Calculated properties

At the PBEsol on r2SCAN geometries level, vacancy-mediated Si diffusion in TiN (Fm-3m) (substituting for N, as a complex with a vacant N site) (remark: not checked against measurements) shows a binding energy of the solute–vacancy pair (positive values mean binding) of 0.15 eV.
At the LAK on r2SCAN geometries level, an H atom (of a hydroxyl; nearest O at 0.986 and 1.74 Å; its O has In at 2.16 Å (which has 6 O), In at 2.18 Å (5 O)) at interstitial H (charge -1; as a hydroxyl; nearest metals In at 2.6 Å, In at 2.6 Å, Zn at 2.7 Å, In at 2.7 Å and In at 2.9 Å) in amorphous InZnO_x (In/Zn = 1/1) (remark: such values missed their lab check, which had only other elements; a learned potential made the glass; it may ionize in a larger cell; metals trap two of the electrons, and in HSE06 such forms are almost never as stable as charge +1) shows a NQCC C_Q for ²H of 0.233 MHz and an electric-field-gradient (EFG) asymmetry η of 0.07.
At the HSE06 on r2SCAN geometries (VASP) level, Mg on B's site at the coherent twin boundary on (111) in BP (F-43m) (a rotation twin, charge -1) (remark: not checked against measurements; uncertain by about 0.005 eV from the potential step across the fault) shows a dopant segregation energy at the site closest to the fault plane, taken from the side of the polar fault with the lower dopant energy, negative values meaning segregation is favored of -0.090 eV and a minimum segregation energy over sites near the planar fault, for the side of the polar fault on which the defect has the lower energy, negative if bound to the fault of -0.191 eV.
According to rev-vdW-DF2, the band of the antisymmetric deformation of CH3 bonded to Si (2 modes per cell) at the reacting site after the step O-H* + SiMe2(NMe2)2 → O-SiMe(NMe2)2* + CH4 on (101) surface of α-cristobalite SiO2 with 4.9 Q³ silanols/nm² (lateral cell size 1.6 nm²) (remark: not checked against measurements; the product may have lower forms) has an IIR per cell (E ⊥ surface) of 2.6 km/mol.
At the hybrid DFT (HSE06) level, a Ga vacancy in zinc-blende GaP (F-43m) (charge -2, spin 1/2, about C3v symmetry, nucleus: Ga with 4 P at 2.36 to 2.39 Å, 2.36 Å from the atom with the most spin, mean of 3 alike) shows a net spin within the atom's Voronoi cell of 0.011 electrons, a s-orbital spin population in the atom's PAW sphere of -0.003 electrons, a l = 1 component of the spin population in the atom's PAW sphere of -0.002 electrons and an atomic d spin population ρd (PAW sphere) of 0.010 electrons.
According to PBE0-D3(BJ)/SMD//B3LYP-D4, the cleavage of the Ge–Si bond by HF in water for the GeH(OH)2-SiH3 cluster model of SiGe (3 additional explicit water molecules, 1 M etchant, associative pathway, not the lowest path found) (remark: this method missed its lab check; ωB97M-V's barriers for Ge and SiGe are far above those from measured etch rates) has a largest free energy barrier at 25 °C measured from the reactants or any preceding minimum of 157.4 kJ mol⁻¹.
At the HISS level, N_O with added H near the a-HfO2/a-InGaZn4O7 interface (d_int = 6.7 Å (in a-InGaZn4O7, from interface #1)) (remark: one site in one model; a metastable level in HSE06; the passivant doesn't stay bonded at the defect; includes a wider rearrangement of the stack; its depth differs with its charge; the same calculation in HSE06 missed its lab check) shows a +3/+2 CTL referenced to the VBM of amorphous InGaZn4O7 of 2.07 eV and a +2/+1 CTL referenced to the VBM of amorphous InGaZn4O7 of 2.40 eV.
At the RPBE level, pseudomorphic Cu on Pt(110) (remark: the same calculation in r2SCAN+rVV10 missed its lab check on wetting) shows a film growth energy per atom for ML 1 with unstrained bulk metal as the reference (negative sign = wetting) of -0.48 eV, an incremental formation energy per atom of layer 2 vs. unstrained bulk metal of 0.18 eV, a Δγ = (EML/sub − E_sub − N E_bulk)/A of -0.68 J m⁻², a −E_ads per atom for the first monolayer, relative to free atoms (positive = bound) of 3.51 eV and an overlayer-to-subsurface energy difference per atom, E_sub − E_surf, for the first ML capped by one substrate layer of 0.24 eV.
At the hybrid DFT (HSE06) level, Cl_i in amorphous InGaZnO4 generated with a cooling rate of 3 K/ps (site-averaged, EF at the CBM, relative to ½Cl2) (remark: a learned potential made the glass; not checked against measurements) shows a formation energy in charge state -1 of -0.51 eV.
According to transition-state theory on optB88-vdW//r2SCAN+rVV10, the reaction N-H* + MoO2Cl2 → N-MoO2Cl* + HCl at a full inhibitor layer of dichlorodimethylsilane (bound by SiMe2Cl2 + H* → SiC2H6Cl* + HCl; 2.6 per nm²), less one molecule per cell, on a-Si3N4 with 4.3 NH2/nm² and 4.3 NH/nm² (1.16 nm² supercell, gas pressure 10 Pa) (remark: not checked against measurements; from a constrained structure, not a true saddle; its edge-sharing tetrahedra may be unusually reactive; one patch of a glass that a learned potential made; the products lie above the transition state; the slab has a lower form; with estimated vibrations) has a log10(r_net / s⁻¹) per site at 250 °C, competing reactions neglected of 1.2, a log10(r_net / s⁻¹) per site at 400 °C, competing reactions neglected of 1.3 and a log10(r_net / s⁻¹) per site at 550 °C, competing reactions neglected of 1.3.
According to DFT (r2SCAN), oxygen vacancy in Pt(111)/a-HfO2/Pt(111) stack (interface 2, a-HfO2 side, 5.2 Å from the electrode's surface plane, site bonded to 4 Hf, 9.9×10¹³ /cm²) (remark: one site in one model; the charge is unsure) has a defect charge q for the Fermi level at that of the electrode of 2 e.
At the r2SCAN-D4//ωB97X-D3(BJ) level, the gas-phase dissociative ionization e⁻ + AlMe(OAc) → Al(OAc)⁺ + CH3 + 2 e⁻ (remark: not checked against measurements) shows a thermochemical threshold at 0 K of 9.64 eV.
According to harmonic transition-state theory on RPBE//rev-vdW-DF2, the reaction TiCpCl3* → TiCl3* + (Cp)* on Al-terminated Al3Ti(110) (remark: only an estimate, as no saddle converged) has a base-10 logarithm of the forward reaction rate constant in s⁻¹ at 200 °C of 0.1, a base-10 logarithm of the forward reaction rate constant in s⁻¹ at 300 °C of 2.2, a base-10 logarithm of the forward reaction rate constant in s⁻¹ at 400 °C of 3.7, a base-10 logarithm of the per-site reverse rate constant in s⁻¹ at 300 °C and unit coverages of 2.5 and a common logarithm of the reaction probability per molecule striking the surface from the gas at 300 °C of -14.2.
According to r2SCAN-D4//ωB97X-D3(BJ), the ligand-exchange pathway from Pt(CH3)2(CO)2 + SiH2Cl2 to Pt(CH3)Cl(CO)2 + SiH2ClCH3 in the gas phase (remark: not checked against measurements) has a molar reaction enthalpy ΔrH at T = 298 K of -15.1 kJ mol⁻¹.
At the r2SCAN+rVV10 level, Ca-substituted wurtzite GaN, 6.25% on cation sites, with 2.08% of N sites vacant to compensate (cell and ions relaxed to zero stress, single Ga45Ca3N47 SQS cell) (remark: not checked against measurements) shows an ε⊥^S (static, E ⊥ c) of 10.11 and a static dielectric constant along c at fixed strain of 11.35.
According to PBEsol + defect scattering theory, a Cl interstitial in Al3Y (P6_3/mmc) (remark: not checked against measurements) has a direction-averaged residual resistivity per atomic percent in the dilute limit of 47.7 μΩ cm per at.%.
At the HSE06 on r2SCAN+rVV10 geometries level, monoclinic HfO2 (P21/c) alloyed with Sc and Ta at 6.25% and 6.25% of the metal sites, respectively (cell and ions relaxed to zero stress, single Hf28Sc2Ta2O64 SQS cell) (remark: not checked against measurements) shows an offset of the highest occupied level from that of the polar Pca2_1 phase, aligned at the anions of 0.04 eV and a CBO with respect to the polar Pca21 phase, aligned at the anions of -0.12 eV.
According to scalar-relativistic r2SCAN, an isolated pair of neutral Ne and Ni atoms (lowest electronic state found, spin-unrestricted) has a net unpaired electron count at an internuclear distance of 0.45 Å of 0.00, a net unpaired electron count at an internuclear distance of 0.5 Å of 0.00, a net unpaired electron count at an internuclear distance of 0.6 Å of 0.00, a net unpaired electron count at an internuclear distance of 0.7 Å of 0.00, a net unpaired electron count at an internuclear distance of 0.8 Å of 0.00 and a net unpaired electron count at an internuclear distance of 0.9 Å of 0.00.
According to hybrid DFT (HSE06), C on Zr's site in HfZrO4 (P21) (an ordered alloy) (remark: the carriers may be the host's own; a charge may not be stable; a further charge may be stable) has a highest stable charge q of 4 e and a lower limit of the stable charge states of -4 e.
According to RPBE//rev-vdW-DF2, Ti(CH3)Cl3 adsorbed on Al-terminated γ-TiAl(110) (remark: the same calculation in rev-vdW-DF2 missed its lab check on binding energies) has a free energy of adsorption with harmonic vibrational contributions at 200 °C and 10 Pa of 0.34 eV, a free energy of adsorption with harmonic vibrational contributions at 300 °C and 10 Pa of 0.64 eV and a free energy of adsorption with harmonic vibrational contributions at 400 °C and 10 Pa of 0.93 eV.
At the PBEsol + Boltzmann transport with a constant relaxation time level, Ca3Ir4Ge4 (I-43m) (structure optimized with r2SCAN) (remark: the same calculation in r2SCAN missed its lab check on Hall coefficients for a constant mean free path) shows an ordinary Hall coefficient R0 in the weak-field limit at 295 K (negative for electron-like carriers) of -20.4 ×10⁻¹⁰ m³/C.
According to r2SCAN molecular dynamics, one impact of a neutral 14 eV Ar atom on (0001) graphite surface (polar angle of incidence 60°, impact parameters of 1.79 Å and 1.37 Å with respect to two first-layer C atoms, surface temperature 0 K, depth counted downward from the top host atom) (remark: one trajectory, not a mean) has a PE gain (t = 1.3 fs) of -0.03 eV, a PE gain (t = 9.2 fs) of 0.02 eV, a PE gain (t = 17.1 fs) of 0.20 eV, a PE gain (t = 25.1 fs) of 0.64 eV, a PE gain (t = 33.3 fs) of 1.61 eV and a PE gain (t = 42 fs) of 2.66 eV.
At the r2SCAN ΔSCF on HSE06 geometries level, an O atom (bonded to 3 Al at 1.77 to 1.89 Å; 4.1 Å into the amorphous Al2O3 from the interface) in a stack of amorphous Si3N4 capped with amorphous Al2O3 (remark: atoms' shifts narrowly missed their lab check; one small model of the interface) shows an EB − ⟨EB⟩ for O 1s (average taken inside the amorphous Al2O3) of 0.07 eV.
According to DFT-PBEsol, C substituting for O in a stack of amorphous Ta2O5 sandwiched between TiN(001) electrodes, with 5.2 nm⁻² of excess O (electrode plane in contact with the oxide, interface 1, first shell of 1 Ta + 1 Ti, defect coverage 8.6×10¹³ cm⁻²) (remark: one site in one model; the defect moves or rebonds away from this site; includes a wider rearrangement of the stack; not checked against measurements) has a formation energy at the electrode Fermi level, referenced to graphite and molecular O2 of 5.62 eV.
According to HISS, a C dangling bond (backed by three C, a C on a Si site of the top layer) with added H near the interface of SiO2 on the polar faces of 4H-SiC (model 4) (1.1 Å into the 4H-SiC from interface 1, the Si face, (0001), of 4H-SiC against SiO2) (remark: one site in one model; shallow levels aren't counted; a lower structure may be missing) has a lowest-energy charge state throughout the 4H-SiC gap of 0.00 e.
At the ωB97M-V/SMD//B3LYP-D4 level, the second transition state in the aqueous cleavage of the Ge-O bond of Ge(OH)3-OSiH3 (a cluster model of SiGe's oxide) by HO2⁻ (keeping its O-O bond) (3 further explicit waters, etchant at 1 mol/L, associative path; at this point: Ge-O breaks) shows a Ge(central)–O(leaving) Wiberg index of 0.14, a charge of the central Ge in Knizia's intrinsic atomic orbital scheme of 1.73 e and a net atomic charge of the leaving O from IAO population analysis of -1.02 e.
According to r2SCAN + Boltzmann transport with a constant mean free path, ScGe (Cmcm) (relaxed using the r2SCAN functional, c the shortest axis and b the longest) (remark: this method missed its lab check; so anisotropic that a polycrystal's value can lie far from the mean) has an ordinary low-field Hall coefficient RH for B ∥ a at 295 K (negative for electrons) of -0.617 ×10⁻¹⁰ m³/C, a normal Hall coefficient at 295 K (low field along b, negative for n-type conduction) of 1.86 ×10⁻¹⁰ m³/C, a 295 K low-field ordinary Hall coefficient (B along c, electrons negative, holes positive) of 6.59 ×10⁻¹⁰ m³/C and a low-field ordinary Hall constant at 295 K, averaged over field directions (positive if hole-like) of 2.61 ×10⁻¹⁰ m³/C.
According to DFT (r2SCAN), a substitutional Ni impurity in W (Im-3m) has a relaxation volume V_rel calculated with a supercell of 216 lattice sites of -4.1 Å³, a nearest defect atom–W distance of 2.74 angstrom and a Bader net charge of the nickel atom forming the defect of -0.32 e.
According to rev-vdW-DF2, the reaction RuO(tmm)* → Ru(tmm)* + O* on Ru(10-15) (tmm: trimethylenemethane) has a length of the breaking Ru-O bond in the transition state of 2.85 angstrom, an abs(ν_imag) at the TS, rigid slab of 187 1/cm, a q_ads(TS), net Bader charge of -1.13 e and a ΔE_ZPE‡ for the forward reaction of -0.03 eV.
At the PBEsol ΔSCF on r2SCAN+rVV10 geometries level, an O atom (bonded to C and Si, and to Ir of the surface; one of 2 alike) of intact adsorbed Si(OEt)4 on clean Ir(111) (at a coverage of 0.98/nm²) (remark: not checked against measurements) shows a core-level O 1s binding-energy shift (relative to O bonded to C and Si in gaseous Si(OEt)4, after adding the adsorbate-free surface's work function) of 0.25 eV.
At the DFT-PBEsol level, Pca2₁ Hf0.5Zr0.5O2 with 12.5% Te on the cation sites (cell and ions relaxed to zero stress, single Hf14Zr14Te4O64 SQS cell) (remark: not checked against measurements) shows a lattice parameter a of 5.294 angstrom, a lattice constant b of 5.065 angstrom and a cell parameter c of 5.073 angstrom.
At the r2SCAN+rVV10 level, the band of the umbrella of SnH3 bonded to Ge (one mode per cell) at the reacting site after the step SnH4(g) → SnH3* + H* (at the two atoms of one dimer (bare Ge and bare Ge)) on otherwise H-passivated Si(001)-(2×1) surface (lateral cell size 2.4 nm²) (remark: the product may have lower forms) shows a harmonic frequency ω of 650 1/cm and a harmonic frequency ω of the deuterated analog (D for H) of 464 1/cm.